First-principles data

Task: estimate the r²SCAN+rVV10 result for NpCl2F5 [P-1, triclinic].
Answer: field gradient Vzz (Cl) 53.8 ×10²¹ V/m², field gradient's asymmetry (Cl) 0.07, quadrupole coupling size (Cl) 106 MHz and highest NQR line (Cl) 53.1 MHz

Task: estimate the DFT (r2SCAN) result for ScPdPtCu [F-43m].
Answer: states at the Fermi level 0.46 per eV per atom

Q: What does r²SCAN+rVV10 give for HfTe2 [P6_3mc, hexagonal]?
A: The reflectance (450 nm) is 22 %, the reflectance (550 nm) is 44 %, the reflectance (633 nm) is 54 % and the reflectance (650 nm) is 55 %.

Q: What does r²SCAN+rVV10 give for Ba3GeCl2 [Immm, orthorhombic]?
A: The sunlight absorbed by an opaque piece is 73 %, the daylight through a 10 nm film is 59 %, the width of hyperbolic range is 0.00 eV and the mean interband ε2 from 800 to 2500 nm is 6.5.

Task: estimate the DFT (r2SCAN) result for Mn5Nb4Ti [P4/mmm, tetragonal].
Answer: states at the Fermi level 0.35 per eV per atom

Task: estimate the r²SCAN+rVV10 result for CuCsCl2F [Fmmm, orthorhombic].
Answer: energy above hull 51 meV/atom, cohesive energy 3.42 eV/atom and density 4.09 g/cm³

Task: estimate the r²SCAN+rVV10 result for BaInBi4 [F-43m].
Answer: electrons per atom (filled shells, Ba 5p) 6.0, band centre from the Fermi level (filled shells, Ba 5p) -14.46 eV, electrons per atom (filled shells, In 5s) 1.9, band centre from the Fermi level (filled shells, In 5s) -4.79 eV, electrons per atom (filled shells, In 5p) 1.4 and electrons per atom (filled shells, Bi 6s) 1.9

Q: What does DFT (r2SCAN) give for Nb3Mn2Ru [P4/mmm]?
A: The interband ε2 (0.5 eV) is 53, the interband ε2 (0.75 eV) is 32, the interband ε2 (1 eV) is 27, the interband ε2 (1.25 eV) is 27, the interband ε2 (1.5 eV) is 30 and the interband ε2 (2 eV) is 42.

Task: estimate the r²SCAN+U result for Ti4La3SrO12 [P1, triclinic].
Answer: electron mass (at 4° from c) 1.2 m_e, electron mass (at 5° from [1−10]) 2.0 m_e and electron mass (at 2° from [110]) 6.8 m_e

Task: estimate the DFT (r2SCAN) result for La3AgAu3 [Imm2].
Answer: states at Fermi level with spin-orbit coupling 0.68 per eV per atom

Task: estimate the r²SCAN+rVV10 result for RbLi2AsSe4 [I-42m].
Answer: field gradient Vzz (Se) 51.9 ×10²¹ V/m² and field gradient's asymmetry (Se) 0.17

Q: What does DFT (r2SCAN) give for NiCoGe4 [R-3m, rhombohedral]?
A: The volume is 14.9 Å³/atom.

Q: What does DFT (r2SCAN) give for FeMgY [C2/m, monoclinic]?
A: The magnetisation is 0.34 T and the spin polarisation at Fermi level is -30 %.

Task: estimate the DFT (r2SCAN) result for Ca2Ni3RhP4 [P-4m2].
Answer: mean Bader charge (Ca) 1.39 e, mean Bader charge (Ni) -0.02 e, mean Bader charge (Rh) -0.34 e and mean Bader charge (P) -0.60 e

Q: What does r²SCAN+rVV10 give for Rb4ScU3S8 [R-3m]?
A: The electrons per atom (filled shells, Rb 4p) is 6.0, the band centre from the Fermi level (filled shells, Rb 4p) is -12.69 eV, the electrons per atom (filled shells, Sc 3d) is 1.6, the electrons per atom (filled shells, U 6d) is 2.2, the electrons per atom (filled shells, U 5f) is 3.0 and the band centre from the Fermi level (filled shells, U 5f) is -0.96 eV.

Q: What does r²SCAN+rVV10 shifted to the HSE06 gap give for Cd2Ba5Sb4O2 [C2/m, monoclinic]?
A: The calculated onset above band gap is 0.07 eV, the onset of direct absorption at 10 per μm is 2.01 eV, the direct absorption at 589 nm is 12 per μm and the efficiency of an ideal solar cell 0.5 μm thick by direct absorption is 8.1 %.

Q: What does hybrid DFT (HSE06) give for MnCoMg14O16 [Pmmm, orthorhombic]?
A: The calculated band gap is 3.68 eV.

Task: estimate the DFT (r2SCAN) result for KCu2S2O10H2 [C2/m, monoclinic].
Answer: field gradient Vzz (K) -0.71 ×10²¹ V/m², field gradient's asymmetry (K) 0.56, quadrupole coupling size (K) 1.04 MHz, highest NQR line (K) 0.548 MHz, field gradient Vzz (Cu) -17.5 ×10²¹ V/m² and field gradient's asymmetry (Cu) 0.06

Task: estimate the DFT (r2SCAN) result for LaSbP2 [Cm].
Answer: states at Fermi level with spin-orbit coupling 0.011 per eV per atom

Q: What does DFT (r2SCAN) give for Pt5Sr2B4 [C2/m, monoclinic]?
A: The calculated band gap with spin-orbit coupling is 0.00 eV.

Q: What does DFT (r2SCAN) give for A15 Nb3Sb?
A: The mean Bader basin volume (Nb) is 16.8 Å³ and the mean Bader basin volume (Sb) is 23.2 Å³.

Task: estimate the r²SCAN shifted to the HSE06 gap result for Au4Cs5I [P4/mmm, tetragonal].
Answer: calculated onset above band gap 0.66 eV, onset of direct absorption at 10 per μm 2.54 eV, direct absorption at 589 nm 0.00 per μm and efficiency of an ideal solar cell 0.5 μm thick by direct absorption 11.7 %

Q: What does r²SCAN+rVV10 give for GeSiTe3 [P-31m, trigonal]?
A: The field gradient Vzz (Ge) is 1.55 ×10²¹ V/m², the field gradient's asymmetry (Ge) is 0.00, the quadrupole coupling size (Ge) is 7.33 MHz, the highest NQR line (Ge) is 1.22 MHz, the field gradient Vzz (Si) is -2.24 ×10²¹ V/m² and the field gradient's asymmetry (Si) is 0.00.

Task: estimate the DFT (r2SCAN) result for AgMg2Sc [F-43m, cubic].
Answer: electrons per atom (filled shells, Sc 3d) 2.3, band centre from the Fermi level (filled shells, Sc 3d) -1.13 eV, electrons per atom (filled shells, Ag 4d) 9.8 and band centre from the Fermi level (filled shells, Ag 4d) -5.06 eV